Simulation summary

formula & symmetry & case & theory & remark & result \\
\hline
a-In-Zn-O (cation ratio In:Zn = 1:5) & - & Zn atom (bonded to 4 O; 3.92 Å from the defect) at an O vacancy (charge 0; the missing O was bonded to 4 Zn; nearest metals Zn at 1.4 Å, Zn at 1.7 Å, Zn at 2.1 Å, Zn at 2.5 Å and Zn at 3.6 Å) & r2SCAN & such values missed their lab check; a learned potential made the glass & ⁶⁷Zn quadrupolar coupling constant C_Q -23.3 MHz; quadrupole asymmetry parameter η 0.54 \\
amorphous In-Ga-Zn oxide (In:Ga:Zn = 2:2:1) & - & In atom (bonded to 6 O; 3.01 Å from the defect) at interstitial H (charge -1; as H on metal; nearest metals Ga at 1.7 Å, Zn at 1.7 Å, In at 3.0 Å, Ga at 3.0 Å and In at 3.2 Å) & LAK on r2SCAN geometries & such values missed their lab check, which had only other elements; a learned potential made the glass; usually not the lowest form at this charge; includes a lasting rearrangement of the glass & C_Q(¹¹⁵In) -208 MHz \\
formation of the InF⁺/F⁻ ion pair in electron collisions with free InF$_{2}$ molecules & - & - & r2SCAN-D4//ωB97X-D3(BJ) & not checked against measurements & 0 K thermochemical threshold energy 9.35 eV \\
hafnium oxide & #14 & baddeleyite phase, a < b < c, β = 100°, under hydrostatic tensile stress & PBEsol & not checked against measurements; the functionals may not fail in the same way; the crystal gives way abruptly & ideal strength under isotropic triaxial tension (first maximum of the Cauchy stress) 14.4 GPa; average linear strain (engineering) at peak stress 3 % \\
gaseous Si(NMe2)(OH) & - & name: (dimethylamido)(hydroxo)silicon & ωB97M-V//ωB97X-D3(BJ) & - & silicon 3s content of the orbital vacated by vertical electron removal 39 %; silicon 3p content of the orbital vacated by vertical electron removal 33 %; oxygen 2p content of the orbital vacated by vertical electron removal 13 %; nitrogen 2p content of the orbital vacated by vertical electron removal 5 %; r$_{rms}$ (ionized orbital, vertical ionization) 1.6 Å \\
silicon & - & tantalum in an interstitial position, charge +2, spin 3/2, about Td symmetry, nucleus: Si with 4 Si at 2.35 to 2.36 Å, 4.54 Å from the atom with the most spin, mean of 12 alike & HSE06 & sensitive to the k-mesh; the isotropic part lacks core polarization & ²⁹Si a$_{iso}$ -1.87 MHz; A$_{dip}$(²⁹Si) (A∥ = A$_{iso}$ + 2A_dip) 0.11 MHz \\
isolated system of one neutral titanium atom and one neutral copper atom & - & lowest state found, referenced to the free atoms & scalar-relativistic CCSD(T) & not checked against measurements & V(r = 0.2 Å) 11659.7 eV; V(r = 0.25 Å) 7081.9 eV; V(r = 0.3 Å) 4552.4 eV; V(r = 0.35 Å) 3090.5 eV; V(r = 0.4 Å) 2197.3 eV; V(r = 0.45 Å) 1587.6 eV \\
Al:HfO$_{2}$ in the antipolar Pbca phase, 6.25 cation% Al, with compensating V_O on 1.56% of O sites & - & epitaxial constraint: polar phase (111), biaxial strain +3%, orientation of lowest energy for this phase, 1 SQS, Hf$_{30}$Al$_{2}$O$_{63}$ & r2SCAN & not checked against measurements & smallest of the three pseudocubic lattice parameters 5.067 Å; length of the middle pseudocubic axis 5.088 Å; maximum pseudocubic lattice parameter 5.286 Å \\